Task: estimate the HSE06 result for the complex formed by magnesium incorporated on the silicon sublattice and phosphorus incorporated on the silicon sublattice (Mg_Si–P_Si) in β-Si3N4 (charge 0, spin 1/2, about C1 symmetry, nucleus: Si with 4 N at 1.73 to 1.74 Å, 3.31 Å from the atom with the most spin).
Answer: Voronoi spin population of the atom -0.001 electrons, atomic p spin population ρp (PAW sphere) -0.001 electrons and atomic d spin population ρd (PAW sphere) 0.001 electrons

Task: estimate the rev-vdW-DF2//r2SCAN+rVV10 result for the reaction GeH4(g) + NH2* → NH(GeH3)* + H2(g) (exchange with a surface group; the two bonds swap partners) at a surface In atom on InN(0001) with H background coverage around the reaction site (fractional H surface coverage 0.75, In-H at a neighbouring site, slab supercell with 1.30 nm² surface area per side) (remark: not checked against measurements; a lower path may exist; the saddle may be that of another motion; the surface rearranged as it relaxed).
Answer: forward barrier from an intermediate state 1.30 eV, ETS relative to separated reactants 0.56 eV and Ea,rev (from an intermediate) 1.01 eV

Task: estimate the LAK on r2SCAN geometries result for cubic BN (F-43m) containing 2.7×10²¹ cm⁻³ substitutional Si on B sites (3.12% site fraction) (neutral dopants arranged periodically, fixed undoped r2SCAN cell, without spin-orbit interaction) (remark: the same calculation in HSE06 missed its lab check).
Answer: rigid-band conductivity effective mass of the pure host at the same free-electron density 0.450 m_e and unscreened Drude plasma frequency of the pure host with equivalent rigid-band electron doping 2.85 eV

Task: estimate the r2SCAN with half a core hole result for an O atom (neighbours In at 2.08 Å (which has 6 O), In at 2.12 Å (5 O), In at 2.22 Å (6 O)) in low-density a-InGaZnO4 (ρ = 5.53 g/cm³) (quenched sample no. 5, free of defects, convolved with a 1 eV broadening function, energies calibrated on the observed peak of ZnO) (remark: not checked against measurements; a learned potential made the glass).
Answer: O K-edge absorption cross section at the 1st of 3 peaks 1.25 Mb, O K-edge XANES peak height (absolute cross section, 2nd of 3 peaks) 1.04 Mb and O K-edge NEXAFS cross section at the 3rd of 3 maxima 0.55 Mb

Task: estimate the PBEsol ΔSCF on r2SCAN+rVV10 geometries result for a Ru atom (in a molecule with no bond to the surface; bonded to 10 C) of intact adsorbed (benzene)(1,3-cyclohexadiene)ruthenium on OH-terminated amorphous Al2O3 (7.2 OH nm⁻²) (at a coverage of 0.90/nm²) (remark: its lab check passed, but had no case like this; one small patch, and a learned potential made the glass; the surface is metastable, as it has a lower form; its calibration, in a metal, may not carry over; less sure for a transition metal in a compound).
Answer: Ru 3d5/2 core ionization energy (relative to the vacuum level of the surface with no adsorbate, calibrated using one experimental peak) 284.75 eV

Task: estimate the r2SCAN+rVV10 result for the reaction Sn-O + H2 → Sn-H + H-O of one molecule with one Sn-O bond in amorphous ZnSnO3 (at the bond with the lowest transition state found) (remark: barely checked against measurements; a learned potential made the glass; probably about 0.2 eV too low, to judge by coupled cluster on molecules; the search is unsure in glasses with a metal; reducing the cations instead may be far more favourable; the molecule may have easier ways to react; the attacked bond doesn't fully break; a higher saddle may lie on the way).
Answer: reaction barrier measured from the molecule's most stable state beside the bond 0.44 eV

Q: What does PBEsol ΔSCF on r2SCAN+rVV10 geometries give for a surface Hf atom (bonded to 6 O, and to N of the adsorbate; 0.9 Å below the adsorbate-free surface's top heavy atom) beside the adsorbed product of the step O-H* + Ta(NtBu)(NEt2)3 → O-Ta(NtBu)(NEt2)2* + HNEt2 on hydroxylated monoclinic HfO2(001) surface (7.6 bridging OH/nm²) (at a coverage of 0.95/nm²) (remark: its lab check passed, but had no case like this; its calibration, in a metal, may not carry over; the product may have lower forms; less sure for a transition metal in a compound)?
A: The Hf 4f7/2 core ionization energy (relative to the vacuum level of the surface with no adsorbate, calibrated using one experimental peak) is 20.93 eV.

Q: What does optB86b-vdW give for SnSSe (Se-Sn-S from the top) on HfSe2 in the AbC AbC stacking (stacking order: bottom → top, anions: uppercase, in-plane lattices: strained to match) (remark: not checked against measurements)?
A: The calculated electronic band gap is 0.21 eV.

Task: estimate the r²SCAN result for a Ga atom (bonded to 4 O; 3.44 Å from the defect) at an O vacancy (charge +2; the missing O was bonded to 2 In and 1 Zn; nearest metals Zn at 2.3 Å, In at 2.3 Å, In at 2.8 Å, In at 3.1 Å and In at 3.2 Å) in amorphous indium gallium zinc oxide with an atomic ratio of In:Ga:Zn = 2:1:3 (remark: such values missed their lab check; a learned potential made the glass).
Answer: ⁷¹Ga QCC (C_Q) 15.2 MHz and EFG asymmetry parameter η 0.76

Q: What does RPBE on r2SCAN geometries give for a recoiling B atom in BN (space group F-43m) (117 eV PKA bonded to 4 N, 184-atom supercell, 0 K, recoil along [0.27 -0.77 1], 48° from the direction to a bonded neighbor, impact parameter 0.6 Å relative to the B atom 2.5 Å ahead, single trajectory) (remark: not checked against measurements)?
A: The stored energy E_stored of the displacement damage after structural relaxation is 15.47 eV.

Q: What does PBE0-D3(BJ)//ωB97X-D3(BJ) give for gas-phase Cl2 activation by RhH(CO)3 through oxidative addition to yield RhHCl2(CO)3 (remark: the same calculation in ωB97M-V missed its lab check on activation energies; spin-contaminated)?
A: The ΔH‡ (298 K, singlet path, vs. separated reactants) is 67.0 kJ mol⁻¹.

Q: What does r²SCAN give for a Zn atom (bonded to 4 O at 1.89 to 2.00 Å) in amorphous In-Ga-Zn oxide (In:Ga:Zn = 1:2:1) (defect-free, quenched sample 7) (remark: such values missed their lab check; a learned potential made the glass)?
A: The electric quadrupole interaction constant C_Q(⁶⁷Zn) is 38.5 MHz and the EFG asymmetry parameter η is 0.41.